Crystal & Case & Theory & Remark & Lowest-formation-energy charge state with the Fermi level at the valence band edge of 4H-SiC [e] & Stable charge state for E_F at the 4H-SiC conduction band minimum [e] \\
\hline
interstitial hydrogen near the interfaces of SiO₂ with the two polar faces of 4H-SiC (model 3) & 3.1 Å into the amorphous SiO2 from interface 1, the Si face, (0001), of 4H-SiC against SiO2, bonded to 1 O at charge +1, bonded to 1 Si at charge -1 & r2SCAN & one site in one model; shallow levels aren't counted; its depth differs with its charge & 1 & -1 \\